We ran DFT (PBEsol) on the (010) facet of TiWSi4 (titanium tungsten silicide) in #38 (film thickness 8.4 Å) and found that its work function φ is 4.67 eV.
We ran r2SCAN meta-GGA on the (11-20) facet of LaNiSnH2 (lanthanum nickel tin hydride) in #194 (film thickness 4.4 Å) and found that its work function φ is 3.99 eV.
We ran DFT (PBE) on the (11-20) facet of TaNb2HfC3 (tantalum niobium hafnium carbide) in #160 (film thickness 6.3 Å) and found that its work function φ is 3.62 eV.
We ran PW91 on the (11-20) surface of PtCu in P-6m2 (5.5 Å film) and found that its work function φ is 4.99 eV.
When a sheet of TaMoS4 in Pmmn (2 layers) is calculated with DFT (PBE), the work function φ is 5.95 eV.
When a sheet of TaSeS in R3m (3 layers) is calculated with PBE+D3(BJ) (remark: doubtful), the work function φ is 5.73 eV.
When the (010) facet of ZrP2 (zirconium diphosphide) in #62 (film thickness 7.0 Å) is calculated with optB88-vdW, the work function φ is 4.45 eV.
We ran DFT (PBEsol) on a slab cut parallel to the (100) plane of Sr-Al compound SrAl4 (around 9 angstroms thick, outermost strontium swapped out for barium) and found that its work function φ is 3.50 eV.
When the (111) surface of Ru in Fm-3m (6.5 Å film) is calculated with DFT (PBE), the work function φ is 5.06 eV. As measured, Ru (hexagonal close packed, P63/mmc) has a work function of 4.71 eV.
We ran r2SCAN meta-GGA on a 2D form of TiBr3 (titanium tribromide) in #148 (layer count 2) and found that its work function φ is 5.23 eV.
We ran DFT (PBE) on a slab cut parallel to the (100) plane of Ru2GeSi (around 10 angstroms thick, outermost germanium swapped out for lead) and found that its work function φ is 4.03 eV.
We ran DFT (PBE) on the (001) facet of Ti3CN2 in #71 (film thickness 13.5 Å) and found that its work function φ is 2.91 eV.
When the (100) facet of orthorhombic copper germanium selenide (film thickness 6.0 Å) is calculated with r2SCAN meta-GGA, the work function φ is 5.26 eV.
We ran DFT (PBEsol) on the (11-20) facet of MnNbAs2 (manganese niobium arsenide) in #164 (film thickness 5.1 Å) and found that its work function φ is 4.57 eV.
We ran r2SCAN meta-GGA on the (001) facet of Ti2CrN3 (titanium chromium nitride) in #71 (film thickness 4.4 Å) and found that its work function φ is 3.38 eV.
When the (100) facet of Sr2CoReO6 (strontium cobalt rhenium oxide) in #87 (film thickness 11.2 Å) is calculated with DFT (PBE) (remark: not the ground state), the work function φ is 3.98 eV.
We ran DFT (PBEsol) on the (10-10) facet of Pd-Ni compound PdNi in #166 (film thickness 6.1 Å) and found that its work function φ is 5.04 eV.
We ran DFT (PBE) on the (001) facet of Au (gold) in #139 (film thickness 7.2 Å) and found that its work function φ is 4.87 eV. When Au (fcc, Fm-3m) is measured, the work function is 5.47 eV (single crystal, (001) face).
We ran DFT-LDA on the (110) surface of Mn2CoNi in P4/mmm (4.0 Å film) and found that its work function φ is 4.37 eV.
When the (11-20) facet of LiNiOS in #160 (film thickness 4.6 Å) is calculated with DFT (PBE), the work function φ is 4.69 eV.
When the (11-20) facet of TiNb3C2N2 in #187 (film thickness 4.6 Å) is calculated with DFT (PBE), the work function φ is 3.80 eV.
We ran r2SCAN meta-GGA on a 2D form of MoReS4 (molybdenum rhenium sulfide) in #51 (1L nanosheet) and found that its work function φ is 4.64 eV.
When the (100) surface of O'3-NaNiO2 in C2/m (10.0 Å film) is calculated with vdW-DF-cx, the work function φ is 4.95 eV.
When the (010) facet of TaVO4 (tantalum vanadium oxide) in #65 (film thickness 6.7 Å) is calculated with DFT (PBE), the work function φ is 4.63 eV.
We ran PBE+D3(BJ) on a 2D form of VHfTaSe6 (vanadium hafnium tantalum selenide) in #146 (1L nanosheet) and found that its work function φ is 5.06 eV.
When the (110) facet of MgAgAs-type YAuPb (film thickness 9.5 Å) is calculated with revPBE, the work function φ is 3.55 eV.
We ran DFT (PBEsol) on the (100) facet of AuTlSe2 (gold thallium selenide) in #119 (film thickness 9.2 Å) and found that its work function φ is 4.62 eV.
We ran DFT (PBEsol) on the (010) facet of Fe-Co-Pd-Ni compound Fe3CoPdNi in #38 (film thickness 3.6 Å) and found that its work function φ is 4.52 eV.
We ran DFT (PBE) on the (001) surface of TiGeSi in C2/c (6.5 Å film) and found that its work function φ is 3.94 eV.
We ran DFT (PBE) on the (010) facet of Fe-Co compound FeCo in #65 (film thickness 4.0 Å) and found that its work function φ is 4.81 eV.
When the (0001) surface of Mg3Au in P63/mmc (4.3 Å film) is calculated with DFT (PBE), the work function φ is 2.96 eV.
We ran DFT (PBE) on the (110) surface of WGeSi in I4mm (9.2 Å film) and found that its work function φ is 4.35 eV.